Simulation summary

PBE0-D3(BJ)/SMD//B3LYP-D4 gives the aqueous reaction H2O + H16Si10 (SMILES [SiH2]1[SiH]2[SiH2][SiH]3[SiH2][SiH]1[SiH2][SiH]([SiH2]2)[SiH2]3) → H18OSi10 (SMILES O[SiH]1[SiH2][SiH]2[SiH2][SiH]([SiH3])[SiH2][SiH]([SiH2]1)[SiH2]2) (undissociated molecules at 1 mol/L in pure water, no explicit solvent) (remark: checked against only a few measurements) a Gibbs energy of reaction at 25 °C of -3.4 kJ/mol.

r²SCAN with HSE06 band edges gives interstitial Cu in diamond-cubic Ge in Fd-3m (in the growth that favours it most, with chemical potentials relative to the elements of 0 eV for Cu) (remark: an unsure finite-size correction; a lower state may be missing; not checked against measurements) a formation energy with Fermi level at valence band top (charge +1) of 1.51 eV and a formation energy with Fermi level in mid gap of 1.89 eV.

ωB97M-V//ωB97X-D3(BJ) gives the gas-phase DEA reaction WSF + e⁻ → WS⁻ + F (remark: not checked against measurements; includes a large, rough spin-orbit shift; a ground state's spin is unsure) a thermochemical threshold energy at 0 K of 4.35 eV.

PBEsol (partly with r²SCAN force constants) + T-matrix and Boltzmann transport gives Y replacing Ga (Y_Ga) in beta-gallium oxide in #12 (octahedral Ga site, neutral, 1e20 defects/cm³, averaged over directions) (remark: the same calculation in r2SCAN missed its lab check; probably a little high, from the phonon mesh) a reduction of the lattice thermal conductivity at 300 K of 19 % and an added thermal resistivity at 300 K of 13 m K/kW.

LAK on r²SCAN geometries predicts that an H atom (of a hydroxyl; nearest O at 1.001 and 1.59 Å; its O has Ga at 1.86 Å (which has 4 O), Zn at 1.93 Å (4 O)) at interstitial H (charge +1; as a hydroxyl; nearest metals Zn at 2.3 Å, Ga at 2.4 Å, Zn at 2.6 Å, Zn at 2.8 Å and Ga at 3.1 Å) in non-crystalline Ga-Zn oxide of metal composition Ga:Zn = 2:1 (remark: such values missed their lab check, which had only other elements; a learned potential made the glass) has a quadrupole coupling C_Q of ²H of 0.183 MHz and a field-gradient asymmetry η of 0.13.

r²SCAN predicts that F on O's site in amorphous InGaZnO4 of low density (5.24 g/cm³) (at an O site originally bonded to Ga at 1.91 Å, Zn at 1.95 Å, In at 2.17 Å, Fermi level at the conduction band minimum, against ½F2 and ½O2) (remark: a learned potential made the glass; not checked against measurements; one site in one model) has a formation energy (charge +1) of -0.61 eV and a formation energy (charge -1) of -0.03 eV.

LAK on r²SCAN geometries gives an In atom (bonded to 5 O at 2.06 to 2.29 Å) in amorphous phase of In-Ga-Zn-O with 1:1:2 cation stoichiometry (defect-free, quenched sample 3) (remark: such values missed their lab check, which had only other elements; a learned potential made the glass) a quadrupole coupling C_Q of ¹¹⁵In of -294 MHz.

r²SCAN-D4//PBE0-D3(BJ) gives the gas-phase reaction TaI5 + H2S → TaI4(SH) + HI (remark: not checked against measurements; the barrier from the reactants' complex may be much higher) an activation enthalpy at 298 K (one step, from separated reactants) of 13.0 kJ/mol.